Within PBEsol on HSE06 geometries, La$_{\mathrm{Al}}$ in corundum (aluminium oxide) (charge +1, spin 1/2, about C1 symmetry, nucleus: Al with 6 O at 1.78 to 2.22 Å, 2.22 Å from the atom with the most spin) is found to have a quadrupole coupling constant C$_{Q}$(²⁷Al) of -7.88 MHz and a local spin population from Voronoi analysis of -0.002 electrons.